DFT results

Pb7Se6Te [R3m] by TASK => conduction-band effective mass 0.56 m0
AsSBr [P-1] by rVV10 => conduction-band effective mass 0.33 m0
LiHfIrSn [F-43m] by DFT (PBEsol) => conduction-band effective mass 6.33 m0
Cd3Te2Cl2 [I2_13] by DFT (PBEsol) => conduction-band effective mass 0.18 m0
La2TaNbS8 [C2] by DFT (r2SCAN) => conduction-band effective mass 0.57 m0
Al5AsSb4 [R3m] by SCAN => conduction-band effective mass 0.14 m0
BaSrSc2Se6 [Cm] by DFT (r2SCAN) (remark: doubtful) => conduction-band effective mass 0.71 m0
In8P7As [F-43m] by r²SCAN+D4 => conduction-band effective mass 0.07 m0
InGa5P5As [P3m1] by DFT (PBEsol) => conduction-band effective mass 0.13 m0
Sr2Sn [Fm-3m] by DFT (r2SCAN) => conduction-band effective mass 0.53 m0
CsRbLi2Cl4 [Amm2] by DFT (PBEsol) => conduction-band effective mass 0.43 m0
K2Al2Se3S [P1] by DFT (r2SCAN) => conduction-band effective mass 0.34 m0
Li2GaAlO4 [I-4] by mBEEF => conduction-band effective mass 0.48 m0
YLuGe2O7 [C2] by DFT (r2SCAN) => conduction-band effective mass 0.43 m0
BaSrMgAs2 [Cm] by DFT (PBEsol) (remark: doubtful) => conduction-band effective mass 0.36 m0
Sb2OSSe [C2/m] by DFT (PBEsol) => conduction-band effective mass 0.25 m0